| formula | symmetry | system | method | root-mean-square displacement of the atoms from their lattice sites [Å] | largest principal strain against the perfect crystal at equal volume (in any cell, uncertain by up to 2 points) [%] |
|---|---|---|---|---|---|
| Rh (rhodium) | Fm3̄m, cubic | iridium atoms randomly occupying rhodium lattice sites, concentration of 5.8 per 100 host sites | DFT-PBEsol | 0.00 | 0.1 |